Formula	Symmetry	Case	Theory	Remark	Result
CePtSi	I41md	at 1.5 GPa	HSE06	-	density of states within about 0.2 eV of the Fermi energy 0.780 states/eV per atom
Au3Cu	Pmmn	-	r2SCAN	-	density of states within about 0.2 eV of the Fermi energy 0.289 states/eV per atom
Ca2Cu5Al2	P4/mmm	-	PBEsol	doubtful	density of states within about 0.2 eV of the Fermi energy 0.492 states/eV per atom
Y3Pt2Ni3	P-62m	-	PBEsol	-	density of states within about 0.2 eV of the Fermi energy 0.483 states/eV per atom
SrHg5P4	P-3m1	-	LDA (VWN)	-	density of states within about 0.2 eV of the Fermi energy 0.277 states/eV per atom
Au4BSi	C2/m	on the lattice of Pt4BSi	r2SCAN+rVV10	-	density of states within about 0.2 eV of the Fermi energy 0.327 states/eV per atom
VSe2	R-3m	on the lattice of SnSe2	r2SCAN+D3(BJ)	-	density of states within about 0.2 eV of the Fermi energy 0.825 states/eV per atom; electron spin polarization in an energy window around EF 78.33 %; max. atomic spin moment ms 1.613 μB
NbMo4	C2/m	-	AM05	-	density of states within about 0.2 eV of the Fermi energy 0.530 states/eV per atom
CoFe2Se4	C2/m	-	PBEsol	-	density of states within about 0.2 eV of the Fermi energy 0.841 states/eV per atom; electron spin polarization in an energy window around EF -19.95 %; G_Hill 55.57 GPa; VRH-averaged elastic modulus E 139.6 GPa; max. atomic spin moment ms 1.111 μB; ν_VRH 0.256
NiW8	I4/mmm	-	r2SCAN	-	density of states within about 0.2 eV of the Fermi energy 0.676 states/eV per atom
Hf4MnRh3	P4/mmm	+2.4% uniaxial strain along [110]	rev-vdW-DF2	-	density of states within about 0.2 eV of the Fermi energy 0.608 states/eV per atom
La6Co2Pd	P-31m	-	r2SCAN	-	density of states within about 0.2 eV of the Fermi energy 0.947 states/eV per atom; G_Hill 6.29 GPa; VRH-averaged elastic modulus E 17.16 GPa; C11 41.07 GPa; C12 20.45 GPa; C13 10.98 GPa